Simulation summary

MACE-MPA-0 (machine-learned potential) gives SrAl2HfO6 (P4/mmm, no. 123) (remark: without LO-TO splitting) an ω_max(Γ) of 827 cm⁻¹.